Computed values

Ti3Mn2Au (space group P4/mmm, no. 123)
functional: r²SCAN
elongation ratio of the Wulff shape: 1
Wulff shape flatness: 1
mean surface energy of the equilibrium morphology: 1.721 J/m²
5 nm particle formation energy: -0.037 eV per atom
sphericity of the Wulff shape: 0.96

Hf2ZrGaN (space group Cmcm, no. 63)
functional: r2SCAN+rVV10
elongation ratio of the Wulff shape: 1.04
Wulff shape flatness: 1.02
area fraction of the dominant facet family in the Wulff shape: 35 %
mean surface energy of the equilibrium morphology: 2.315 J/m²
5 nm particle formation energy: -0.884 eV per atom
sphericity of the Wulff shape: 0.94

Sc2Fe3Al (space group P63/mmc, no. 194)
functional: r²SCAN
elongation ratio of the Wulff shape: 1
Wulff shape flatness: 1.04
area fraction of the dominant facet family in the Wulff shape: 30 %
mean surface energy of the equilibrium morphology: 1.874 J/m²
5 nm particle formation energy: -0.038 eV per atom
sphericity of the Wulff shape: 0.98

stannite-type Cu2CdGeTe4
functional: r2SCAN+rVV10
elongation ratio of the Wulff shape: 1
Wulff shape flatness: 1.14
mean surface energy of the equilibrium morphology: 0.51 J/m²
5 nm particle formation energy: -0.086 eV per atom
sphericity of the Wulff shape: 0.95
{001} Wulff area fraction: 13.1 %

Ba2Ca2P3 (space group C2/m, no. 12)
functional: r2SCAN+rVV10
elongation ratio of the Wulff shape: 1.09
Wulff shape flatness: 1.045
area fraction of the dominant facet family in the Wulff shape: 39 %
mean surface energy of the equilibrium morphology: 0.64 J/m²
5 nm particle formation energy: -1.125 eV per atom
sphericity of the Wulff shape: 0.87

BaPr2NiO5 (space group Immm, no. 71)
functional: r²SCAN
elongation ratio of the Wulff shape: 1.152
Wulff shape flatness: 1.17
area fraction of the dominant facet family in the Wulff shape: 26 %
mean surface energy of the equilibrium morphology: 0.96 J/m²
5 nm particle formation energy: -2.764 eV per atom
sphericity of the Wulff shape: 0.92

HTT La2NiO4
functional: r²SCAN
elongation ratio of the Wulff shape: 1.27
Wulff shape flatness: 1
area fraction of the dominant facet family in the Wulff shape: 41 %
mean surface energy of the equilibrium morphology: 1.07 J/m²
5 nm particle formation energy: -2.852 eV per atom
sphericity of the Wulff shape: 0.94

Pd4S (space group P-421c, no. 114)
functional: r2SCAN+rVV10
elongation ratio of the Wulff shape: 1
Wulff shape flatness: 1.037
area fraction of the dominant facet family in the Wulff shape: 29 %
mean surface energy of the equilibrium morphology: 1.54 J/m²
5 nm particle formation energy: -0.053 eV per atom
sphericity of the Wulff shape: 0.97

ScZr2N3 (space group Immm, no. 71)
functional: r2SCAN+rVV10
elongation ratio of the Wulff shape: 1.02
Wulff shape flatness: 1
mean surface energy of the equilibrium morphology: 1.85 J/m²
5 nm particle formation energy: -1.932 eV per atom
sphericity of the Wulff shape: 0.81

Zr4O (space group R-3, no. 148)
functional: r2SCAN+rVV10
elongation ratio of the Wulff shape: 1.03
Wulff shape flatness: 1
area fraction of the dominant facet family in the Wulff shape: 32 %
mean surface energy of the equilibrium morphology: 2.076 J/m²
5 nm particle formation energy: -0.937 eV per atom
sphericity of the Wulff shape: 0.96

TlBi3O4Cl2 (space group Amm2, no. 38)
functional: r2SCAN+rVV10
elongation ratio of the Wulff shape: 1.01
area fraction of the dominant facet family in the Wulff shape: 26 %

Cs2Gd6N2Te7 (space group C2/m)
functional: r2SCAN+rVV10
elongation ratio of the Wulff shape: 1.39
Wulff shape flatness: 1.26
area fraction of the dominant facet family in the Wulff shape: 30 %
mean surface energy of the equilibrium morphology: 0.43 J/m²
5 nm particle formation energy: -1.604 eV per atom
sphericity of the Wulff shape: 0.87

Sc3SbTe2 (space group Immm)
functional: r2SCAN+rVV10
elongation ratio of the Wulff shape: 1
Wulff shape flatness: 1.016
mean surface energy of the equilibrium morphology: 0.60 J/m²
5 nm particle formation energy: -1.130 eV per atom
sphericity of the Wulff shape: 0.82

Ca2Cu2Zn15 (space group R-3m, no. 166)
functional: r2SCAN+rVV10
elongation ratio of the Wulff shape: 1.02
Wulff shape flatness: 1
area fraction of the dominant facet family in the Wulff shape: 23 %
mean surface energy of the equilibrium morphology: 1.259 J/m²
5 nm particle formation energy: -0.041 eV per atom
sphericity of the Wulff shape: 0.97

Ti3InC2 (space group P63/mmc, no. 194)
functional: r²SCAN
elongation ratio of the Wulff shape: 1
Wulff shape flatness: 1.03
area fraction of the dominant facet family in the Wulff shape: 38 %
mean surface energy of the equilibrium morphology: 2.02 J/m²
5 nm particle formation energy: -0.661 eV per atom
sphericity of the Wulff shape: 0.90

Ba2CuGe2O7 (space group P-421m, no. 113)
functional: r²SCAN
elongation ratio of the Wulff shape: 1
Wulff shape flatness: 1.16
area fraction of the dominant facet family in the Wulff shape: 61 %
mean surface energy of the equilibrium morphology: 0.74 J/m²
5 nm particle formation energy: -2.086 eV per atom
sphericity of the Wulff shape: 0.93

Ti6O (space group P-31c)
functional: r²SCAN
elongation ratio of the Wulff shape: 1.02
Wulff shape flatness: 1
area fraction of the dominant facet family in the Wulff shape: 39 %
mean surface energy of the equilibrium morphology: 2.179 J/m²
5 nm particle formation energy: -0.625 eV per atom
sphericity of the Wulff shape: 0.95

La2Cu3In5 (space group Ibam, no. 72)
functional: r²SCAN
elongation ratio of the Wulff shape: 1.06
Wulff shape flatness: 1.009
area fraction of the dominant facet family in the Wulff shape: 18 %
mean surface energy of the equilibrium morphology: 1.00 J/m²
5 nm particle formation energy: -0.258 eV per atom
sphericity of the Wulff shape: 0.97

MgZr2In5 (space group Pbam)
functional: r²SCAN
elongation ratio of the Wulff shape: 1
Wulff shape flatness: 1.03
area fraction of the dominant facet family in the Wulff shape: 46.5 %
mean surface energy of the equilibrium morphology: 0.75 J/m²
5 nm particle formation energy: -0.204 eV per atom
sphericity of the Wulff shape: 0.88

La3Pt8Au (space group R3m, no. 160)
functional: r²SCAN
elongation ratio of the Wulff shape: 1
Wulff shape flatness: 1.136
area fraction of the dominant facet family in the Wulff shape: 23 %
mean surface energy of the equilibrium morphology: 1.38 J/m²
5 nm particle formation energy: -0.819 eV per atom
sphericity of the Wulff shape: 0.95

ThCo2Ni3 (space group Cmmm, no. 65)
functional: r²SCAN
elongation ratio of the Wulff shape: 1.09
Wulff shape flatness: 1.01
area fraction of the dominant facet family in the Wulff shape: 22 %
mean surface energy of the equilibrium morphology: 2.06 J/m²
5 nm particle formation energy: -0.016 eV per atom
sphericity of the Wulff shape: 0.97

Zr5C3Sb2 (space group R-3m, no. 166)
functional: r²SCAN
elongation ratio of the Wulff shape: 1.02
Wulff shape flatness: 1
area fraction of the dominant facet family in the Wulff shape: 27 %
mean surface energy of the equilibrium morphology: 1.533 J/m²
5 nm particle formation energy: -0.722 eV per atom
sphericity of the Wulff shape: 0.93

Sc5HfN5 (space group C2/m, no. 12)
functional: r²SCAN
elongation ratio of the Wulff shape: 1.03
Wulff shape flatness: 1.04
area fraction of the dominant facet family in the Wulff shape: 35 %
mean surface energy of the equilibrium morphology: 1.428 J/m²
5 nm particle formation energy: -1.805 eV per atom
sphericity of the Wulff shape: 0.81

MnPd2 (space group Pnma, no. 62)
functional: r²SCAN
elongation ratio of the Wulff shape: 1.01
Wulff shape flatness: 1.013
area fraction of the dominant facet family in the Wulff shape: 31 %
mean surface energy of the equilibrium morphology: 1.63 J/m²
5 nm particle formation energy: -0.261 eV per atom
sphericity of the Wulff shape: 0.94